Simulation summary

Formula, Case, Method, Remark, Total energy with respect to the polar structure [meV per 4-atom cell]
monolayer GeS (SnS type), "at +2% biaxial strain, in a form with the polar displacement turned along the zigzag axis, on the polar form's lattice", r²SCAN+rVV10, not checked against measurements, 907.30
monolayer SnTe (SnS type), "at +2% biaxial strain, in a form with the polar displacement turned along the zigzag axis, on the polar form's lattice", r²SCAN, not checked against measurements, 50.98
monolayer GeSe (SnS type), "in a form with the polar displacement along the diagonal, on its own relaxed lattice", r²SCAN, "not checked against measurements; the gap closes away from the polar form, so it's sensitive to the k-mesh", 105.66
SnS-structured SnS in the monolayer limit, "in a form with no polar shift, on the polar form's lattice", r²SCAN+rVV10, not checked against measurements, 124.56
monolayer SnSe (SnS type), "biaxially strained by -1%, polar distortion removed, polar-phase cell retained", r²SCAN+rVV10, not checked against measurements, 55.84